{"formula": "BaAgIn4", "sg": "Cmcm", "case": "(010) surface", "xc": "DFT-r2SCAN", "work function [eV]": 3.9}
{"formula": "ErPt2Si2", "sg": "I4/mmm", "case": "(102) slab", "xc": "DFT-r2SCAN", "work function [eV]": 4.1}
{"formula": "Na3Pb3Sc2", "sg": "P63/mcm", "case": "(10-12) slab", "xc": "DFT-r2SCAN", "work function [eV]": 3.4}
{"formula": "As2BaP", "sg": "C2/m", "case": "(201) slab", "xc": "DFT-r2SCAN", "work function [eV]": 3.9}